Simulation summary

Compound; Theory; Remark; Result
KLaO2(10-11) [R-3m] on SnO2(100) [P42/mnm], fit 2; r2SCAN+rVV10; -; "work of separation W_sep 0.421 J/m²; minimum interfacial distance 2.60 Å; interface dipole barrier -2.32 eV"
F-43m ZnTe(100) on P-3m1 CaCd2As2(10-11), fit 3; r2SCAN+rVV10; -; "work of separation W_sep 0.655 J/m²; minimum interfacial distance 2.44 Å; interface dipole barrier 0.703 eV"
Co2MnSn(100) [Fm-3m] on TiC(100) [Fm-3m]; r2SCAN+rVV10; -; "work of separation W_sep 4.69 J/m²; minimum interfacial distance 1.84 Å; contact potential difference Φ(film) − Φ(substrate) -0.340 eV"
SnSe2(0001) [P-3m1] on CuInS2(101) [I-42d]; r2SCAN+rVV10; -; "work of separation W_sep 0.262 J/m²; minimum interfacial distance 2.38 Å; interface dipole barrier 0.175 eV"
NdSF(001) [P4/nmm] on RbLaSe2(10-11) [R-3m]; r2SCAN+rVV10; -; "work of separation W_sep 0.289 J/m²; minimum interfacial distance 3.08 Å; interface dipole barrier 1.38 eV"
P63/mmc Mg(0001) on P-4m2 Si3Ge(112) [diamond structure (110)]; r2SCAN+rVV10; this method failed a lab check: work of separation; work of separation W_sep 1.80 J/m²
V2AlC(0001) [P63/mmc] on Hf3Ge2(100) [P4/mbm]; r2SCAN+rVV10; -; "work of separation W_sep 3.82 J/m²; minimum interfacial distance 2.29 Å; contact potential difference Φ(film) − Φ(substrate) 1.51 eV"
SmSF(001) [P4/nmm] on BP(110) [F-43m]; r2SCAN+rVV10; -; "work of separation W_sep 0.256 J/m²; minimum interfacial distance 1.98 Å; interface dipole barrier -0.577 eV"